{"formula": "a-SiCN:H with 39 at.% H (modeled as Si36N22C28H54)", "case": "reaction Si-CH3 + HBr → Si-Br + CH4 of one molecule with one Si-CH3 bond, single typical site: bond length 1.86 Å, Si under attack with 2 N and 2 C neighbors, departing C with 3 H and 1 Si neighbors and angles to the bond of 110°, 110° and 113°", "xc": "r²SCAN on r²SCAN+rVV10 geometries", "remark": "not checked against measurements; the glass is a bond-switching model", "pre-reaction complex (PRC) formation energy from the free gas molecule and the empty glass host [eV]": 0.18}
{"formula": "7 at.% F-doped silica glass (SiOF) modeled as Si36F8O68", "case": "reaction Si-F + NH3 → Si-NH2 + HF of one molecule with one Si-F bond, single 1.58 Å bond chosen as typical, d(Si–F) = 1.58 Å and d(Si–O) = 1.60, 1.62, 1.62 Å at the attacked Si, leaving F coordinated to 1 Si", "xc": "r²SCAN on r²SCAN+rVV10 geometries", "remark": "not checked against measurements; the glass is a bond-switching model", "pre-reaction complex (PRC) formation energy from the free gas molecule and the empty glass host [eV]": -0.24}
{"formula": "amorphous Al2SiO5 network", "case": "reaction Al-O + HF → Al-F + H-O of one molecule with one Al-O bond, scission of a representative 1.75 Å bond, with 4 O around the attacked aluminum and 3 Al around the leaving oxygen, whose other bonds lie 93° and 146° from it", "xc": "r²SCAN+rVV10", "remark": "not checked against measurements; a learned potential made the glass; the search is unsure in glasses with a metal", "pre-reaction complex (PRC) formation energy from the free gas molecule and the empty glass host [eV]": -0.67}
{"formula": "amorphous As2Se3 network", "case": "reaction As-As + H2O → As-OH + H-As of one molecule with one As-As bond, at one 2.57 Å bond picked for a low transition state and for a low product, with the attacked As bonded to 2 Se and 1 As, and the leaving As to 2 Se and 1 As at angles of 97° and 98° to the bond", "xc": "rev-vdW-DF2 on r²SCAN+rVV10 geometries", "remark": "not checked against measurements; a learned potential made the glass", "pre-reaction complex (PRC) formation energy from the free gas molecule and the empty glass host [eV]": -0.33}
{"formula": "organosilica glass (SiCOH) with Si:CH3 = 3:2 (model composition Si27C18O45H54)", "case": "reaction Si-O + H2 → Si-H + H-O of one molecule with one Si-O bond, site selected for a low-energy activated complex, Si–O distance 1.63 Å, first shell of 3 O and 1 C for the attacked Si and 2 Si for the leaving O, Si–O–Si = 134°", "xc": "r²SCAN+rVV10", "remark": "not checked against measurements; the glass is a bond-switching model", "pre-reaction complex (PRC) formation energy from the free gas molecule and the empty glass host [eV]": 0.05}
{"formula": "hydrogenated amorphous silicon carbide (SiC:H) with 42% H (modelled as Si40C44H60)", "case": "reaction Si-Si + H2O → Si-OH + H-Si of one molecule with one Si-Si bond, at one 2.31 Å bond picked as typical, with the attacked Si bonded to 1 H, 2 C and 1 Si, and the leaving Si to 2 C and 2 Si at angles of 103°, 113° and 114° to the bond", "xc": "r²SCAN on r²SCAN+rVV10 geometries", "remark": "not checked against measurements; the glass is a bond-switching model", "pre-reaction complex (PRC) formation energy from the free gas molecule and the empty glass host [eV]": -0.08}
{"formula": "a-SiCN:H with 21 at.% H (modeled as Si46N32C26H28)", "case": "reaction Si-C + NH3 → Si-NH2 + H-C of one molecule with one Si-C bond, one site selected for low TS energy, d(Si–C) = 1.96 Å, attacked Si with 1 H and 3 C neighbors, leaving C with 4 Si, ∠Si–C–Si = 87°, 99°, 117° from the attacked bond", "xc": "r²SCAN+rVV10", "remark": "not checked against measurements; the glass is a bond-switching model; this glass's gap and easiest reactions may be those of defects", "pre-reaction complex (PRC) formation energy from the free gas molecule and the empty glass host [eV]": -0.33}
{"formula": "phosphosilicate glass with one P to eight Si (modelled as Si32P4O74)", "case": "reaction P-O + HCl → P-Cl + H-O of one molecule with one P-O bond, at one 1.58 Å bond picked for a low transition state, with the attacked P bonded to 4 O, and the leaving O to 1 P and 1 Si at an angle of 137° to the bond", "xc": "r²SCAN+rVV10", "remark": "not checked against measurements; the glass is a bond-switching model", "pre-reaction complex (PRC) formation energy from the free gas molecule and the empty glass host [eV]": -0.25}
{"formula": "non-crystalline SiBCN with 8 atom % H (represented by Si28B24N54C8H10)", "case": "reaction B-N + H2 → B-H + H-N of one molecule with one B-N bond, one scissile bond (1.55 Å, chosen for a low TS), attacked B center bound to 3 N, leaving-group N to 2 B and 1 Si at 105° and 118° to the scissile bond", "xc": "PBE0-D3(BJ) on r²SCAN+rVV10 geometries", "remark": "not checked against measurements; the glass is a bond-switching model; this glass's gap and easiest reactions may be those of defects", "pre-reaction complex (PRC) formation energy from the free gas molecule and the empty glass host [eV]": -0.19}
{"formula": "Si30C10O55H30 supercell representing OSG (SiCOH) with 1 terminal methyl per 3 Si", "case": "reaction Si-O + HF → Si-F + H-O of one molecule with one Si-O bond, site selected for a low-energy activated complex, Si–O distance 1.64 Å, first shell of 3 O and 1 C for the attacked Si and 2 Si for the leaving O, Si–O–Si = 124°", "xc": "r²SCAN on r²SCAN+rVV10 geometries", "remark": "not checked against measurements; the glass is a bond-switching model", "pre-reaction complex (PRC) formation energy from the free gas molecule and the empty glass host [eV]": -0.32}
{"formula": "amorphous SiO2 network averaging 1/6 OH group per Si atom (model stoichiometry Si36O75H6)", "case": "reaction Si-OH + NH3 → Si-NH2 + H2O of one molecule with one Si-OH bond, for a single site chosen for its low-energy transition state, bond length 1.61 Å, the Si under attack bound to 4 O and the departing O to 1 H and 1 Si at 131° to that bond", "xc": "r²SCAN+rVV10", "remark": "not checked against measurements; the glass is a bond-switching model", "pre-reaction complex (PRC) formation energy from the free gas molecule and the empty glass host [eV]": -0.36}
{"formula": "amorphous HfSiO4 network", "case": "reaction Hf-O + H2O → Hf-OH + H-O of one molecule with one Hf-O bond, for a single site chosen for its low-energy transition state, bond length 2.01 Å, the Hf under attack bound to 6 O and the departing O to 1 Si and 1 Hf at 103° to that bond", "xc": "r²SCAN+rVV10", "remark": "not checked against measurements; a learned potential made the glass; other bonds change too; the search is unsure in glasses with a metal", "pre-reaction complex (PRC) formation energy from the free gas molecule and the empty glass host [eV]": -0.84}
{"formula": "amorphous SiO2", "case": "reaction Si-O + CH3OH → Si-OCH3 + H-O of one molecule with one Si-O bond, at one 1.61 Å bond picked as typical, with the attacked Si bonded to 4 O, and the leaving O to 2 Si at an angle of 158° to the bond", "xc": "PBE0-D3(BJ) on r²SCAN+rVV10 geometries", "remark": "not checked against measurements; a learned potential made the glass", "pre-reaction complex (PRC) formation energy from the free gas molecule and the empty glass host [eV]": -0.26}
{"formula": "organosilicate glass (SiCOH) with CH3/Si = 1 (Si22C22O33H66 model)", "case": "reaction Si-CH3 + HF → Si-F + CH4 of one molecule with one Si-CH3 bond, one bond chosen for a low TS, 1.86 Å long, coordination 2 O + 2 C at the attacked Si and 3 H + 1 Si at the leaving C, angles to the bond at that C 110°, 111°, 112°", "xc": "r²SCAN on r²SCAN+rVV10 geometries", "remark": "not checked against measurements; the glass is a bond-switching model", "pre-reaction complex (PRC) formation energy from the free gas molecule and the empty glass host [eV]": -0.41}
{"formula": "hydrogenated amorphous silicon nitride (SiN:H) with 20% H (modelled as Si44N62H26)", "case": "reaction Si-H + H2 → Si-H + H2 of one molecule with one Si-H bond, at one 1.47 Å bond picked for a low product, with the attacked Si bonded to 1 H and 3 N, and the leaving H to 1 Si", "xc": "PBE0-D3(BJ) on r²SCAN+rVV10 geometries", "remark": "not checked against measurements; the glass is a bond-switching model", "pre-reaction complex (PRC) formation energy from the free gas molecule and the empty glass host [eV]": -0.17}
{"formula": "Si28B6P4O75 glass (a borophosphosilicate with Si, B and P in the atomic proportions 14:3:2)", "case": "reaction Si-O + HF → Si-F + H-O of one molecule with one Si-O bond, one bond chosen as representative, 1.61 Å long, coordination 4 O at the attacked Si and 2 Si at the leaving O, angle at that O 150°", "xc": "rev-vdW-DF2 on r²SCAN+rVV10 geometries", "remark": "not checked against measurements; the glass is a bond-switching model", "pre-reaction complex (PRC) formation energy from the free gas molecule and the empty glass host [eV]": -0.38}